formula & case & theory & remark & (0/+1) donor level above the valence band [eV] & (0/+1) donor level below the conduction band [eV] \\
\hline
amorphous N$_{40}$O$_{20}$Si$_{40}$ & Sn$_{\mathrm{Si}}$ center, mean value for the sites sampled & hybrid DFT (HSE06) & this method failed its lab check in oxides; a learned potential made the glass; the carrier often lies away from the defect & 0.43 & 4.25 \\